Task: estimate the rev-vdW-DF2 result for the reaction Co(acac)3* → Co(acac)2* + acac* on Si-terminated CoSi2(111) precovered with 6.1 H per nm² (1.49 nm² cell, acac: acetylacetonate) (remark: DFT didn't follow the whole path).
Answer: Co-O distance in the transition state (breaking bond) 1.92 Å, magnitude of the transition state's imaginary frequency (rigid slab) 51 cm-1, net Bader charge on the adsorbate in the transition state -0.19 e and zero-point correction to the forward barrier -0.01 eV